QSGW run on CaBi2GeO6 in #146 finished: calculated band-gap energy = 5.01 eV